Simulation summary

Ge(100)-(2×1), with one H on each dimer atom, etch step (*Ge)2(*GeH)GeH + H(g) → (*Ge)(*GeH)GeH2 + *Ge• (H• breaking the Ge-Ge back bond), 1.28 nm² cell | rev-vdW-DF2//r²SCAN+rVV10 (remark: not checked against measurements; its electronic state is in doubt) | reaction energy referenced to the separated reactants -1.17 eV
hexagonal Ti (P6₃/mmc), freestanding (0001) thin film (t = 0.93 nm), number of atomic layers N = 4 | r2SCAN (remark: the relaxation wasn't fully converged; magnetic here, unlike the bulk, perhaps spuriously; functionals differ widely on its moments) | g(E_F), electronic density of states per atom at the Fermi level 0.825 states/(eV atom)
β-Ga2O3 (C2/m), Mg on Ga's site next to a vacancy of Ga, on the Ga site with 4 O neighbours at a mean 1.84 Å and the Ga site with 6 O neighbours at a mean 2.00 Å, net spin 2 μB at charge -2 and 1 μB at charge -3, in a metastable form at charge -2 | HSE06 (remark: the pair isn't bound at some charges; an unsure charge correction; the host also self-traps holes; its two charges lie on unlike sites; such energies were too low in their lab check) | E_em^vert (h⁺ capture, initial q = -3) 0.77 eV | vertical photoionization energy for hole emission from charge state -2 3.37 eV
SiH₃N(CH₃)₂/iPr-dad-covered CoSi₂(111) (Si-terminated, 0.7 iPr-dad/nm²), 1.49 nm² cell, iPr-dad: 1,4-diisopropyl-1,4-diazabutadiene | optB88-vdW//rev-vdW-DF2 (remark: the same calculation in rev-vdW-DF2 missed its lab check on clean surfaces; it may split as it lands; the clean surface's cell may differ in width) | change in E_ads with respect to the pristine surface (positive = less strongly bound) 0.03 eV
ordered Hf₀.₅Zr₀.₅O₂ (P2₁), K substituting for Zr, ordered alloy | HSE06 | shortest K–O separation, defect charge -2 2.32 Å | K off-site displacement, q = -2 0.17 Å | shortest K–O separation, defect charge -3 2.29 Å | K off-site displacement, q = -3 0.09 Å
tetragonal ZrSiO₄ (I4₁/amd), N substituting for O, net spin moment: 1 μB for charge +2, 0 μB for charge +1, metastable defect configuration for charge +1 | DD-r²SCAN (remark: one charge is never the lowest (negative U); the same atoms are lower as another defect; such values missed their lab check) | vertical optical emission energy, conduction band to defect, charge +2 before capture 4.10 eV | vertical photoionisation energy for electron release from charge state +1 6.78 eV | E_em^vert (h⁺ capture, initial q = +1) 0.90 eV | vertical photoionization energy for hole emission from charge state +2 3.58 eV
clean Cu₂O(111), Al atom (in CH3Al; bonded to C, and to 3 O of the surface) of reacted AlMe3 (split into CH3Al (on O), CH3 (on O) and CH3CuO (with CuO from the slab, with no bond to the surface)), surface coverage 0.81 nm⁻² | r²SCAN on r²SCAN+rVV10 geometries (remark: another termination may be more stable; the surface is metastable, as it has a lower form; includes a rearrangement of the slab; other products may be lower) | Al Bader charge (ground state) 2.41 e | final-state Bader charge of Al, including the core-hole charge 2.73 e | Bader electron gain ΔN of the adsorbate in response to core ionization (overestimates the transferred charge) 0.28
decomposition of Si₃H₈* to SiH₃SiH₂SiH₂* + H* over Co/Si-terminated CoSi(100) in the presence of preadsorbed atomic chlorine (8.5 atoms/nm²), slab cell with a surface area of 1.17 nm² | RPBE//rev-vdW-DF2 (remark: the surface itself rearranges; the layer rearranges into a higher form than its reference, and a lower one may exist; it binds differently on the clean surface; the clean surface's value is doubtful) | E_TS(covered) − E_TS(clean), both relative to the gas phase 3.98 eV
one additional N atom incorporated in an amorphous Ti₃₅Si₂₂N₄₃ matrix, averaged over the simulated samples | r²SCAN on a learned potential's geometries (remark: exchange with the host's own atoms wasn't searched, and may be easier; a learned potential made the glass) | mean hop length along the easiest endless path 1.2 Å
an extra Y atom in fluorosilicate glass (SiOF) with 7% F, Fermi level at mid-gap | r²SCAN+rVV10 on r²SCAN geometries (remark: not checked against measurements; the glass is a bond-switching model) | ground-state charge state 1 e
wurtzite GaN (P6₃mc), complex formed by the Ga vacancy and Si substituting for Ga, minimum-energy configuration at every charge state | HSE06 (remark: the spin is unsure; not checked against measurements) | P_min (q = 0), lowest principal value of the elastic dipole tensor P_ij (P > 0 for expansion) -5.0 eV | second-largest principal component of the elastic dipole tensor for charge state 0 (positive if the defect expands the lattice) -4.2 eV | largest principal value of the elastic dipole tensor in charge state 0 (positive for lattice expansion) -0.1 eV
Zn on Hf's site near the interface of amorphous HfO2 on amorphous InGaZnO4, 1.3 Å into the amorphous HfO2 from interface 2, at a site bonded to 6 O, Fermi level at the VBM of amorphous InGaZnO4, against hcp Zn and hcp Hf | r2SCAN (remark: one site in one model; not checked against measurements) | formation energy (q = -1) 10.29 eV | formation energy (q = -2) 11.36 eV